DFT results

formula & case & method & E$_{def}$(surface) [eV] & adsorbate contribution to the deformation energy [eV] & interaction energy of adsorbate and substrate frozen in their adsorbed geometries [eV] & nonlocal dispersion contribution to the adsorption energy [eV] \\
\hline
SiH3(NMe2) adsorbed on bare α-quartz SiO2(0001), closed by siloxane bridges & coverage 0.70 per nm², intact & r2SCAN+rVV10 & 0.02 & 0.01 & -0.46 & -0.28 \\